First-principles data

compound & symmetry & system & theory & theoretical largest energy gap near the Fermi level [eV] & theoretical gap between the highest occupied and lowest unoccupied levels [eV] \\
\hline
Sb2OSSe & C2/m & neutral Se vacancy, 30-atom cell & HSE06+D3(BJ) & 1.298 & 1.298 \\